Crystal, Symmetry, Functional, Result
WPd₆Ga, P4/mmm, DFT (r2SCAN), magnetic ordering (Curie) temperature 99 K; MFA critical temperature Tc 147 K; Weiss temperature θW 147 K; energy width of the spin-wave spectrum 214 meV
LaCu₄Al, Cmmm, DFT (r2SCAN), bare intraband plasma frequency ħω_p 4.87 eV; minimum unscreened plasma energy over polarizations 4.14 eV; lowest plasmon excitation energy 12.56 eV; −ε′/ε″ (633 nm) 1.1; solar absorptance at zero transmittance 32 %; visible light transmission (VLT) through a 10 nm film 43 %
Sr₂MgIn₃Sn₄, P4̄m2, DFT (r2SCAN), bulk modulus B 42 GPa
CrNi15Al4, P4/mmm, DFT (r2SCAN), bulk modulus B 202 GPa
Cs₂InSn₂Br₇, I4/mmm, r2SCAN+rVV10, mean Bader basin volume V_Bader of Cs 41.8 Å3; mean Bader basin volume V_Bader of In 38.9 Å3; mean Bader basin volume V_Bader of Sn 21.7 Å3; mean Bader basin volume V_Bader of Br 41.7 Å3
BaThSb₂, R3̄m, r2SCAN+rVV10, conduction-band effective mass parallel to the ab plane 0.24 m₀; effective electron mass in the c direction 0.25 m₀
Y₅Pt₂Bi, I4/mcm, DFT (r2SCAN), ħω_p 1.89 eV; Fermi-surface rms average of vF 2.16 ×10⁵ m/s; electrical resistivity times electron MFP 32.6 ×10⁻¹⁶ Ω m²; plasma frequency along the direction where it is lowest 1.83 eV; largest principal plasma frequency 2.00 eV; ρλ along the most favorable axis 31.1 ×10⁻¹⁶ Ω m²
VCl₂F₂, P2/c, r2SCAN+U+rVV10, atomic volume 19.0 A^3/atom
Mn₂ZrO₆, C2/m, hybrid DFT (HSE06), calculated smallest valence-to-conduction band separation at the same k-point 2.58 eV
ScHf₄P₅, R3̄m, DFT (r2SCAN), imaginary part of the dielectric constant due to interband transitions at 3 eV 9.9; imaginary part of the dielectric constant due to interband transitions at 5 eV 10
VSb2Se4, C2/m, r2SCAN+rVV10, density of states effective mass for electrons 0.62 m₀; NC (300 K) 1.2e+19 cm^-3; ΔE to next CB (same spin) 0.06 eV; ΔE from CBM to opposite-spin CBM 0.07 eV; hole effective mass 3.3 m₀; DOS effective mass m*_DOS (holes) 2.4 m₀
Sr₂SnSbSe₅, Cmc2₁, r2SCAN+rVV10, average net Bader charge per Sr atom 1.54 e; average net Bader charge per Sn atom 1.06 e; average net Bader charge per Sb atom 0.92 e; average net Bader charge per Se atom -1.01 e
Bi3FeCr2O12, C2/c, r2SCAN+U, net spin moment 0.00 μB/atom
Pb₂MnReO₆, C2/m, r2SCAN+U, Re 5d orbital occupancy per atom 4.1; barycentre of the filled part of the Re 5d band referenced to the Fermi energy -6.09 eV; O 2p orbital occupancy per atom 4.9; barycentre of the filled part of the O 2p band referenced to the Fermi energy -4.77 eV
Au2InAl, P21/m, DFT (r2SCAN), mean Bader basin volume V_Bader of Au 25.0 Å3; mean Bader basin volume V_Bader of In 18.5 Å3; mean Bader basin volume V_Bader of Al 7.5 Å3
Ca₃U₂PuN₆, C2/m, DFT (r2SCAN), net spin moment 0.67 μB/atom
Sr₂Pd₆GeSb, C2/m, DFT (r2SCAN), EFG Vzz (Sr) 1.30 ×10²¹ V/m²; electric field gradient asymmetry η at the strontium nucleus 0.27; unsigned quadrupole coupling constant (QCC) of Sr 9.57 MHz; max. NQR freq. (Sr) 1.59 MHz; EFG Vzz (Ge) -12.5 ×10²¹ V/m²; electric field gradient asymmetry η at the germanium nucleus 0.44
La₁₂Zn₅In, Immm, DFT (r2SCAN), ħω_p 1.62 eV; Fermi-surface rms average of vF 1.77 ×10⁵ m/s; electrical resistivity times electron MFP 36.4 ×10⁻¹⁶ Ω m²; plasma frequency along the direction where it is lowest 1.47 eV; largest principal plasma frequency 1.76 eV; ρλ along the most favorable axis 31.6 ×10⁻¹⁶ Ω m²
Be₃(AsO₄)₂·2H₂O, C2/c, r2SCAN+SOC, spin-orbit-induced spin splitting in the valence band 0.00 meV; coefficient α of the SOC-induced valence-band spin splitting 0.00 eV Å; conduction band spin-splitting energy 0.00 meV; spin-splitting parameter α of the conduction band 0.00 eV Å
Y₃Sc₄Pd₄, Immm, DFT (r2SCAN), ħω_p 2.12 eV; Fermi-surface rms average of vF 2.02 ×10⁵ m/s; electrical resistivity times electron MFP 24.3 ×10⁻¹⁶ Ω m²; plasma frequency along the direction where it is lowest 1.31 eV; largest principal plasma frequency 2.59 eV; ρλ along the most favorable axis 17.2 ×10⁻¹⁶ Ω m²
La2NiGeN, P21/m, DFT (r2SCAN), bulk modulus B 88 GPa
Lu(BH₄)₃, Fm3̄c, DFT (r2SCAN), energy separation between the two highest valence bands 0.00 eV
K₃NaH₄, Cmmm, hybrid DFT (HSE06), calculated band-gap energy 4.06 eV
Ba₃Pb₂TeO₉, P1̄, DFT (r2SCAN), average net Bader charge per Ba atom 1.61 e; average net Bader charge per Pb atom 1.76 e; average net Bader charge per Te atom 3.34 e; average net Bader charge per O atom -1.30 e
SrPb₂Br₆·5H₂O, C2/c, DFT (r2SCAN), mh* at 4° from [101̄] 3.3 m₀; m* of holes at 20° from the normal to (001) 11 m₀; hole effective mass along the b axis 11 m₀
SmTbCF₂, P3m1, DFT (r2SCAN), density of states effective mass for electrons 1.4 m₀; NC (300 K) 4e+19 cm^-3; gap to the next-higher conduction band 3.01 eV; hole effective mass 2.5 m₀; DOS effective mass m*_DOS (holes) 9.0 m₀; effective density of states in the valence band at 300 K 6.8e+20 cm^-3
SrAu4In6, I-42m, DFT (r2SCAN), calculated band gap with SOC 0.00 eV
Bi₂CuSbO₆, P2₁/c, DFT (r2SCAN), Pugh's ratio B/G 1.99; longitudinal wave velocity 3.85 km s⁻¹; speed of sound (transverse waves) 2.11 km s⁻¹; average acoustic velocity 2.36 km s⁻¹; T_Debye 293 K; theoretical minimum κL 0.79 W m-1 K-1
NiPdAuIn, Pmmm, DFT (r2SCAN), DOS at the Fermi level 0.21 per eV per atom
Ag₅ZnGa₆, C2/m, DFT (r2SCAN), mean Bader basin volume V_Bader of Ag 18.0 Å3; mean Bader basin volume V_Bader of Zn 14.7 Å3; mean Bader basin volume V_Bader of Ga 16.3 Å3
Tl₃WI₂Br₆, P1̄, r2SCAN+U+rVV10 shifted to the HSE06 gap, calculated absorption threshold measured from the band-gap energy 0.08 eV; direct absorption edge (α = 10 μm⁻¹) 1.62 eV; α at 589 nm (direct transitions only) 12 per μm; theoretical maximum power conversion efficiency of a 0.5 μm thick solar cell from direct absorption 8.8 %
Mg5ZnSn4, P4/mmm, DFT (r2SCAN), number of electrons outside the atoms per formula unit 0.05